formula & space group & case & functional & remark & result \\
\hline
Al6 La1 Y1 & P-6m2, hexagonal & - & SCAN & - & density of states within about 0.4 eV of the Fermi energy 0.315 states/eV per atom \\
Ge2 Sb2 Se5 & P-3m1, trigonal & 2D form, thickness of 2 layers & rev-vdW-DF2 & - & ionization potential (IP) 5.15 eV \\
GeSiO4 & P21/c & (010) surface, 8.7 Å film & PBE & - & average nearest-neighbor distance 1.775 angstrom; separation of the film's two opposite outermost atomic planes 8.448 angstrom; smallest interatomic separation 1.714 angstrom \\
S1 Se1 W1 & - & neutral S-on-Se antisite (S_{Se}) in a sheet, 36-site supercell & LDA & doubtful & conduction band minimum below the vacuum level 3.73 eV \\